Computed values

1. Ir10ReMn (space group C2/m, No. 12): r2SCAN meta-GGA mean nearest-neighbour (NN) distance of manganese for a coordination number of 12 2.706 Å, mean nearest-neighbour (NN) distance of rhenium for a coordination number of 12 2.701 Å